gas-phase reaction NiCl2 → NiCl + Cl by a collision-limit estimate on ωB97M(2)//PBE0-D3(BJ) with Lindemann falloff (remark: not checked against measurements) -> log10 of an upper bound on the rate constant in s⁻¹ (300 °C, in 100 Pa of N2) -20.5
CH3NH2 adsorbed on Ni(111) by detailed balance with unit sticking on optB88-vdW//rev-vdW-DF2 (remark: the same calculation in rev-vdW-DF2 missed its lab check on binding energies) -> log10 of the desorption rate constant in s⁻¹ (200 °C) 4.9, log10 of the desorption rate constant in s⁻¹ (300 °C) 6.9, log10 of the desorption rate constant in s⁻¹ (400 °C) 8.2
InGaZnO4 (#10), Ir substitutional on Ga (Ir_Ga), Ga and Zn ordered in rows, charge +3, spin 1/2, about Cs symmetry, nucleus: O with 1 Ir at 1.92 Å and 3 In at 2.30 to 2.33 Å, 1.92 Å from the atom with the most spin by DD-PBE0 on HSE06 geometries -> isotropic ¹⁷O hyperfine coupling a -8.90 MHz, axial ¹⁷O hyperfine coupling b (A∥ = a + 2b) -18.6 MHz, quadrupole coupling eQVzz/h of ¹⁷O -5.55 MHz, net spin on the atom (in its Voronoi cell) 0.107 electrons
tetragonal BaTiO3, Sb substitutional on Ti (Sb_Ti), with chemical potentials relative to the elements of 0 eV for Sb and 0 eV for Ti by r2SCAN with HSE06 band edges (remark: the perfect host is probably unstable at 0 K; not checked against measurements) -> formation energy with Fermi level at valence band top (charge +1) 3.24 eV, formation energy with Fermi level in mid gap 4.89 eV
cleavage of the Ti–O bond by H2O2 (O–O bond retained) in water for the Ti(OH)2F-OTi(OH)3 cluster model of TiO2, 3 further explicit waters, etchant at 1 mol/L, a path on which the metal first binds the new group by r2SCAN-D4/SMD//B3LYP-D4 (remark: this method missed its lab check; the change with temperature is unreliable; the metal has fewer neighbors than in many solids, so may react far more easily than its film; the metal may hold too few waters; ωB97M-V's barriers on metals are below measured ones; forms with a further bridge, which can be much lower, were left out) -> log10 of the Eyring rate per bond in s⁻¹ (80 °C, 1 mol/L of etchant) 6.7
amorphous ternary oxide containing indium and zinc in a mole ratio of 1 to 2, Zn atom (bonded to 4 O; 3.72 Å from the defect) at interstitial H (charge -1; as a hydroxyl; nearest metals Zn at 2.5 Å, Zn at 2.5 Å, In at 2.5 Å, Zn at 2.6 Å and Zn at 2.8 Å) by r2SCAN meta-GGA (remark: not checked against measurements; a learned potential made the glass; metals trap two of the electrons, and in HSE06 such forms are almost never as stable as charge +1; without the cell's charged background, about 0.2 eV higher per unit of positive charge; with the core hole its sign may differ) -> initial-state Zn 1s binding-energy shift (relative to its element's mean in the defect-free film) -0.31 eV, initial-state Zn 1s binding-energy shift (relative to the same atom without the defect) -0.43 eV
Ru substituting for Al at the metastable form of the coincidence interface of RuAl(110) with O-terminated α-quartz SiO2(0001), most stable site, one antisite atom per 1.26 nm², matched at 10:6 surface cells, rotated by 0°, SiO2 strained by 1.1% and -1% by r2SCAN meta-GGA (remark: an idealized interface, with no sites tried inside the SiO2; the partner has distorted; the clean interface may be only metastable; the host has moments that may be an artifact; the interface was relaxed in a higher electronic state) -> shortest Ru-Ru distance from the antisite atom 2.46 Å, shortest Ru-Al distance from the antisite atom 3.01 Å, Bader charge of the Ru antisite atom 0.04 e, Hirshfeld magnetic moment of the Ru antisite atom 0.09 μB, Voronoi volume of the Ru antisite atom 14.3 Å³
dissociation of adsorbed CHCHCHCCCH into adsorbed CHCHCHCC and CH on Si-terminated hexagonal MoSi2(10-11) by optB88-vdW//rev-vdW-DF2 (remark: the same calculation in rev-vdW-DF2 missed its lab check) -> activation barrier from the adsorbed reactant 1.49 eV